crystal, space group, case, functional, remark, result
CdTe, F-43m, "negative Frank partial dislocation, 1/3⟨111⟩ partial dislocation, line along ⟨110⟩, fault in the (111) plane, core configuration of lowest energy found, periodic dipoles with 22 Å between cores", r²SCAN, "not checked against measurements; a split core, whose energy depends on the cell", "E_core (r_c = b, mean of Cd and Te cores) 0.462 eV/Å; total energy per unit length of dislocation line, E_core + E_el + E_SF, Cd/Te core average 0.551 eV/Å"
amorphous Al2O3 with 7.2 OH/nm², -, "reaction APTES → C9H22NO3Si* + H* (by N-H scission; APTES = (3-aminopropyl)triethoxysilane), surface cell area 1.11 nm²", r2SCAN+rVV10, this method missed its lab check on barriers; crowded by its periodic images; one patch of a glass that a learned potential made; the slab has a lower form, "E_TS − E_IS, with the adsorbed state as initial state (IS) 1.57 eV; transition-state energy relative to the separated reactants -0.75 eV"
Ge, Fd-3m, "interstitial sodium at an extrinsic stacking fault (ESF) on the (111) plane, charge state +1, relative to its most stable bulk site", PBEsol on rescaled r2SCAN geometries (VASP), not checked against measurements, relative energy of the site adjacent to 4 germanium atoms at a distance of 0.4 Å from the middle of the fault -0.034 eV; relative energy of the site adjacent to 6 germanium atoms at a distance of 3.3 Å from the middle of the fault -0.515 eV
amorphous In-Ga-Zn oxide (In:Ga:Zn = 1:3:2), -, "O atom (bonded to 1 In, 1 Ga and 1 Zn; 3.60 Å from the defect) at interstitial H (charge +1; as a hydroxyl; nearest metals Ga at 2.4 Å, Ga at 2.5 Å, Ga at 2.5 Å, Ga at 2.7 Å and In at 3.2 Å)", LAK on r2SCAN geometries, such values missed their lab check; a learned potential made the glass, ¹⁷O quadrupolar coupling constant C_Q -5.22 MHz
amorphous InGaZnO4 with 6.9 OH groups/nm², -, "surface Zn atom (bonded to H and 3 O; 3.4 Å below the adsorbate-free surface's top heavy atom) beside intact adsorbed SiHCl3, surface coverage 0.86 nm⁻²", HSE06 ΔSCF on r2SCAN+rVV10 geometries, "its lab check passed, but had no case like this; one small patch, and a learned potential made the glass; the surface is metastable, as it has a lower form; its calibration, in a metal, may not carry over; at best metastable, as a reacted form is lower; a bond of the surface opens", BE(Zn 2p3/2) relative to E_vac of the surface prior to adsorption (single-line experimental calibration) 1026.21 eV
surface reaction CH3C(O)CHC(CH2)O(ads) + O(ads) → CH2C(O)CHC(CH2)O(ads) + OH(ads) on Co(0001), -, -, RPBE//rev-vdW-DF2, "the barrier may be too low, as DFT didn't follow the whole path", activation barrier from reactants adsorbed at infinite separation 0.94 eV
layer of atomic H on the Al/Ni-terminated NiAl(110) surface, -, H coverage of 10.0 atoms/nm², rev-vdW-DF2, this method missed its lab check on pure metals, "mean adsorption energy per H atom (H taken from gaseous ½ H2, negative if exothermic) -0.25 eV"
Si-I, -, "point defect Mg_{i}, charge +2, Td symmetry, atom: the defect's Mg, with 10 Si as neighbours", r²SCAN, -, "largest wavenumber from the one-atom partial Hessian (rest of the lattice frozen) 313 cm⁻¹; second-highest vibrational wavenumber from the single-atom partial Hessian (all other atoms frozen) 312 cm⁻¹; ν̃_E (softest axis, all other atoms fixed) 312 cm⁻¹; highest single-atom vibrational wavenumber in a 64-site cell with one k-point and all other atoms frozen 316 cm⁻¹"
gaseous Fe(dmap)3, -, dmap: 1-dimethylamino-2-propoxo, ωB97M-V//PBE0-D3(BJ), -, energy of the quartet relative to the sextet 50.6 kJ/mol
W, Im-3m, "free-standing 0.44 nm diameter [100] nanowire, 3 atoms per repeat", RPBE on rescaled r2SCAN geometries, another spin state competes, N(E_F) 1.77 states/(eV atom)
gaseous CrF4, -, name: chromium tetrafluoride, ωB97M-V//ωB97X-D3(BJ), "not checked against measurements; unsure, as CCSD(T) disagrees", vertical IP 12.62 eV; adiabatic ionization energy 12.22 eV
benzaldehyde adsorbed on bare β-Mo2N(001), -, "adsorbed without dissociation, 0.69/nm²", vdW-DF2, "the same calculation in r2SCAN+rVV10 missed its lab check; the surface is metastable, as it has a lower form", binding energy to the surface (negative if bound) -2.00 eV
the product complex of the gas-phase abstraction TaCl5 + SiH3 → TaCl4 + SiH3Cl, -, doublet, ωB97M-V//ωB97X-D3(BJ), not checked against measurements; strong spin-orbit coupling is left out, ΔH(298 K) relative to separated reactants -141.3 kJ/mol
single water molecule incorporated molecularly or as two hydroxyl groups in amorphous indium gallium zinc oxide (In:Ga:Zn = 5:1:3), -, "at a site beside a void where it rests at charge 0 as two hydroxyls, with O bonded to In at 2.09 Å, In at 2.21 Å, and O bonded to Zn at 2.06 Å, In at 2.16 Å, In at 2.45 Å, Fermi level at the conduction band minimum, against water vapour", r²SCAN, "a learned potential made the glass; not checked against measurements, and a related check on crystals missed; without dispersion; one site in one model; includes a lasting rearrangement of the glass", charged-state formation energy (q = 0) -1.44 eV
β-Si3N4, -, "Ti_{Si}–H_{i} center, charge -2, spin 1/2, about Cs symmetry, nucleus: Si with 4 N at 1.63 to 1.76 Å, 3.02 Å from the atom with the most spin, mean of 2 alike", PBEsol on HSE06 geometries, -, net spin within the atom's Voronoi cell 0.013 electrons
isolated neutral He–Ti diatomic system, -, "head-on approach along the lowest potential curve found, at the stated c.m. energy", scalar-relativistic Hartree-Fock, not checked against measurements, minimum interatomic separation R_min in a collision at 1 eV 1.918 Å; minimum interatomic separation R_min in a collision at 3 eV 1.436 Å; minimum interatomic separation R_min in a collision at 10 eV 1.111 Å; minimum interatomic separation R_min in a collision at 30 eV 0.832 Å; minimum interatomic separation R_min in a collision at 100 eV 0.551 Å; minimum interatomic separation R_min in a collision at 300 eV 0.3676 Å
reaction Ta((CH3)3CN)(N(CH3)2)(NH2)* → Ta((CH3)3CN)(NH2)* + N(CH3)2* on N-terminated ε-TaN(10-11), -, -, optB88-vdW//rev-vdW-DF2, this method puts whole depositions too far uphill, reaction energy for separately adsorbed reactants and products -0.06 eV
Si0.5Ge0.5(100)-(2×1) with one Cl per dimer atom, -, "etch step (*Si)SiCl3 + Cl(g) → *Si• + SiCl4(g) (Cl• breaking the last Si-Si back bond; once the site has reacted with 2 Cl2), 1.22 nm² supercell", HSE06-D3(BJ)//r2SCAN+rVV10, this method missed its lab check on barriers; includes the strain of a crowded layer; one random arrangement of the alloy; semilocal DFT tends to lower or remove radicals' barriers, forward activation barrier starting from the adsorbed reactant 0.61 eV
clean TiN(100), -, "reaction C2H5O* + H2O → EtOH + OH* at a full inhibitor layer of ethanol (bound by EtOH → C2H5O* + ½ H2; 6.7 per nm²), surface cell area 1.78 nm²", optB88-vdW//r2SCAN+rVV10, r2SCAN+rVV10 missed its lab check on layers' densities and losses; the reference surface relaxed to a lower form, "E_TS − E_IS, with the adsorbed state as initial state (IS) 0.20 eV; transition-state energy relative to the separated reactants -0.73 eV; reaction energy before product desorption, relative to the separated reactants -0.74 eV; ΔE_r for non-interacting reactants going to non-interacting products 0.58 eV; energy of desorption of the volatile product 1.32 eV"
co-substituted layered hexagonal Al0.67Sc0.33N (no buckling allowed) with Mg at a cation fraction of 8.33% and O at an anion fraction of 8.33%, -, "σ = 0, single SQS configuration, Al28Sc16Mg4N44O4", HSE06 on r2SCAN+rVV10 geometries, this method missed its lab check, calculated E_g (counting any defect levels) 2.92 eV
the gas-phase reaction HfI4 + HOSiH2OSiH2OH → Hf(OSiH2OSiH2OH)I3 + HI, -, path: proton relay through the neighboring OH; second reactant: a molecular model of a pair of neighbouring silanols; surface modeled: silica, ωB97M-V//ωB97X-D3(BJ), -, Eckart tunnelling factor κ at 100 °C for the highest TS 1; Eckart tunnelling factor κ at 200 °C for the highest TS 1; Eckart tunnelling factor κ at 300 °C for the highest TS 1; Eckart tunnelling factor κ at 400 °C for the highest TS 1
adsorbed AlClI2 on Al/Sc-terminated Al3Sc(111), -, -, RPBE//rev-vdW-DF2, the same calculation in rev-vdW-DF2 missed its lab check, "ΔE_ads (negative for stable adsorption) -1.16 eV; formation energy relative to Al(s), HCl(g), HI(g) and H2(g) -3.90 eV"
conversion of [TaO(OH)3(H2O)2] to [Ta(CH4N2O)(OH)5] in water with uptake of CH4N2O and release of H2O, -, "ligand, in any protonation state: urea", r2SCAN-D4/SMD//B3LYP-D4 with 12 explicit outer waters, "not checked against measurements, and ωB97M-V/SMD's mean absolute error on binding constants is 1.8 log units", log K_eq at 25 °C 1.0
α-cristobalite SiO2(101) at a single-silanol coverage of 4.9 groups/nm², -, "etch step (*O)3GeF + HF(g) + H2O(g) → (*O)2GeF2 + *OH + H2O(g) (HF breaking the Ge-O back bond, with H2O as the proton's relay; Ge in place of the reacting Si atom), cell area 1.63 nm²", r2SCAN+rVV10, not checked against measurements, ΔE_ads of the co-adsorbed reactant pair (negative if favorable) -1.42 eV; ΔE_r for the most favorable site identified (isolated reactants → isolated products) -0.35 eV; relative energy of the adsorbed product state (separated reactants = 0) -0.63 eV